Crystal; Case; Theory; Remark; Undoped-host Γ-valley offset EΓ − Ec [eV]; Shift of the Γ-point conduction band valley relative to EC after doping [eV]; CBM-referenced energy of the pristine host's conduction valley at 0.81 of the Γ→X path [eV]; Doping-induced shift of the conduction band valley at 0.81 of the way from Γ to X relative to the band edge [eV]
vanadium-doped germanium (Fd-3m) with a substitutional dopant concentration of 6.8×10²⁰ cm⁻³ (1.56 at.%); periodic array of neutral dopants, at the undoped r2SCAN lattice, no spin-orbit coupling, conduction band edge taken at L; LAK on r2SCAN geometries; not checked against measurements; 0.032; 0.009; 0.301; 0.008